Simulation summary

PBE gives ordered Mg$_{0.25}$Zn$_{0.75}$O (space group Cm, monoclinic) a ZnO–MgO mixing energy (P63mc endmembers as reference) of -4.661 meV per atom.